DFT results

Crystal	Symmetry	Case	expt.	Theory	Remark	Result
W3HfB4	Pmm2	-	-	optB88-vdW	-	DOS within ~0.2 eV of E_F 0.334 states/eV per atom
Zr8AlIn	P4/m	-	-	DFT-r2SCAN	-	DOS within ~0.2 eV of E_F 0.989 states/eV per atom
AgCoBa2C	P4/mmm	at 1.5 GPa	-	vdW-DF2	-	wavenumber of the lowest-lying optical phonon at the Brillouin zone centre (negative if imaginary) 40.06 cm^-1
AlHF2	C2/c	-	-	DFT-r2SCAN	-	VRH shear modulus G 58.13 GPa; Hill-averaged Young's modulus 119.5 GPa; highest zone-center phonon frequency of the computed cell 2060 cm^-1; formation energy referenced to the R-3c phases of AlH3 and AlF3 30.34 meV/atom; ν_VRH 0.028; longitudinal wave speed c_L in a polycrystal 6.661 km s⁻¹
NiPt	R-3m	-	-	MACE-MPA-0 (machine-learned potential)	-	cell volume per atom 13.6 Å3/atom
TiMgLi2Se4	P2/m	-	-	PET-OMAD-S+D3(BJ) (machine-learned potential)	-	ΔE_f -1.22 eV/atom
ZnCdMnO3	P-3m1	lattice parameters set to MgCdZnO3 values	-	DFT-r2SCAN	-	mean nearest-neighbor separation 2.171 angstrom; ⟨d_NN⟩ (Mn site, 6-fold coordination) 2.172 angstrom
P2S3	Pnma	-	-	SCAN+rVV10	-	cell volume per atom 20.6 Å3/atom
LiK2Sb	R3m	-	-	DFT-PBEsol	doubtful: two programs disagree under PBEsol	computed E_gap 0.73 eV
RhTi2	I4/mmm	-3.6% biaxial (001) strain at constant perpendicular cell length	-	DFT-r2SCAN	without LO-TO splitting	highest optical phonon frequency at Γ 376 cm^-1
Al4BP5	R3m	-	-	TM	doubtful	CBM effective mass 0.22 m_0
CdGaZn2Li	I-4m2	-	-	DFT-PBEsol	without LO-TO splitting	highest optical phonon frequency at Γ 241 cm^-1
Hg2Cd5S6Se	Imm2	-	-	DFT-HSE06	-	a 4.197 angstrom; unit-cell parameter b 4.197 angstrom; unit-cell parameter c 41.50 angstrom; calculated density 5.610 g/cm³; mean nearest-neighbor separation 2.562 angstrom
ZrCdRbCsO4	I-4	-	-	DFT-r2SCAN	doubtful	harmonic mean of the directional hole effective masses 2.885 m_0
WTiS2Te2	P-6m2	-	-	r²SCAN+rVV10+SOC	-	magnetization M 0.02 μB/atom
InZnSc	F-43m	-	-	optB88-vdW	-	cell volume per atom 21.4 Å3/atom
PbB2SnO6	R-3	+1% axial strain in the [0001] direction	-	LAK	-	cell volume per atom 12.5 Å3/atom
AlPd6Ta	P4/mmm	-	-	r²SCAN-L	-	ΔE_f -0.54 eV/atom
fluorite cadmium difluoride	Fm-3m	-	formation enthalpy = -700.4 kJ/mol (298 K, fluorine bomb calorimetry)	HSE06+D3(BJ)	doubtful: it includes the strain energy of another functional's geometry	ΔE_f -2.32 eV/atom
SnPdPtMg	Pmmm	-	-	SCAN	-	cell volume per atom 16.4 Å3/atom
Mo3SnS2Se6	P3m1	-	-	DFT (LDA)	-	DOS within ~0.4 eV of E_F 0.191 states/eV per atom
Mg2BeO3	Imm2	-	-	DFT-HSE06	-	computed E_gap 5.84 eV
ordered In0.2Ga0.8Sb	R3m	biaxially strained by -1.2% in the (0001) plane	-	DFT-PBEsol	-	wavenumber of the lowest-lying optical phonon at the Brillouin zone centre (negative if imaginary) 27.85 cm^-1
ordered Nb0.25Ta0.75	Immm	at 8 GPa	-	DFT (LDA)	-	DOS within ~0.2 eV of E_F 1.279 states/eV per atom; mean carrier speed at the Fermi energy 4.847 10⁵ m/s
Pb4SnS4Se	R-3m	-	-	DFT-PBEsol	-	wavenumber of the lowest-lying optical phonon at the Brillouin zone centre (negative if imaginary) 30.30 cm^-1
ordered Mg0.75Cd0.25Se	R-3m	lattice parameters set to Mg3ZnSe4 values	-	DFT-PBEsol	without LO-TO splitting	highest optical phonon frequency at Γ 335 cm^-1
Fe2Ir2CaSrSi4	C222	-	-	DFT-PBEsol	-	cell volume per atom 16.3 Å3/atom
Sn2PtEuSi	I4mm	-	-	DFT-PBEsol	-	elastic constant C33 130.3 GPa; elastic constant C44 33.85 GPa; largest single-site spin moment (m_max) 6.826 μ_B; ν_VRH 0.333; longitudinal wave speed c_L in a polycrystal 3.747 km s⁻¹; polycrystalline transverse sound velocity 1.873 km s⁻¹
LiCa2NTe	P4/mmm	-	-	DFT-PBEsol	doubtful: the gap is so narrow that the bands may be inverted	harmonic mean of the directional hole effective masses 0.304 m_0
potassium metagallate (KGaO2)	I-42d	-	-	r²SCAN+D3(BJ)	-	CBM effective mass 0.39 m_0
Mo2RuAg	P4mm	-	-	PET-OMAD-S (machine-learned potential)	-	incompressibility 201 GPa
Cs2AuH	R-3m	-	-	WC	-	cell volume per atom 36.2 Å3/atom